{"compound": "SbO(AsO4)", "space_group": "Pnma, no. 62", "method": "r2SCAN+rVV10", "total magnetic moment per atom [μB/atom]": 0.00}
{"compound": "Rb2TeO4", "space_group": "C2/m, no. 12", "method": "DFT-r2SCAN", "total magnetic moment per atom [μB/atom]": 0.00}
{"compound": "ZnFe5O9", "space_group": "P-1", "method": "r2SCAN+U", "total magnetic moment per atom [μB/atom]": 0.27}
{"compound": "HfSn2S6", "space_group": "P-31m, no. 162", "method": "DFT-HSE06", "total magnetic moment per atom [μB/atom]": 0.00}
{"compound": "SrCa(SO4)2", "space_group": "Pmmn", "method": "DFT-HSE06", "total magnetic moment per atom [μB/atom]": 0.00}
{"compound": "MgSc6C2O6", "space_group": "Fm-3m, no. 225", "method": "r2SCANh", "total magnetic moment per atom [μB/atom]": 0.00}
{"compound": "MnCo2Si3", "space_group": "Cmmm, no. 65", "method": "DFT-r2SCAN", "total magnetic moment per atom [μB/atom]": 0.19}
{"compound": "TaVC2", "space_group": "I41/amd", "method": "DFT-r2SCAN", "total magnetic moment per atom [μB/atom]": 0.00}
{"compound": "Cu3TaTeSe3", "space_group": "R3m, no. 160", "method": "HSEsol", "total magnetic moment per atom [μB/atom]": 0.00}
{"compound": "TiCoAs", "space_group": "P-62m, no. 189", "method": "DFT-r2SCAN", "total magnetic moment per atom [μB/atom]": 0.00}
{"compound": "Mn4MoN5", "space_group": "R3m, no. 160", "method": "DFT-r2SCAN", "total magnetic moment per atom [μB/atom]": 0.00}
{"compound": "HfB2O5", "space_group": "P3121", "method": "DFT-r2SCAN", "total magnetic moment per atom [μB/atom]": 0.00}